crystal	space group	system	functional	result
rhombohedral PdLiF3	R-3, No. 148	-	r²SCAN+rVV10	ρ 4.92 g/cm^3; E_hull (compound itself excluded from the hull) 66 meV/atom; energy of cohesion 3.82 eV per atom
A15 Nb3Si	-	-	r²SCAN	total magnetic moment per atom 0.0 μB/atom
hexagonal Pt3Li	P6_3/mmc, No. 194	-	r²SCAN	shear modulus 72 GPa; Young's modulus E 194 GPa
hexagonal SnAuLa	P6_3/mmc, No. 194	-	r²SCAN	shear modulus 36 GPa; Young's modulus E 92 GPa
rhombohedral Sn2Cd3Cs2	R-3m, No. 166	no spin	r²SCAN	ρ 3.97 g/cm^3; energy of cohesion 1.75 eV per atom
defect chalcopyrite cadmium gallium telluride	-	-	an optimally tuned hybrid with spin-orbit coupling	calculated bandgap 1.9 eV
tetragonal MoTa3Se2	P4mm, No. 99	-	r²SCAN+rVV10	atomic volume 19 Å^3/atom
orthorhombic caesium metagermanate	Cmcm, No. 63	-	r²SCAN+U	ρ 4.79 g/cm^3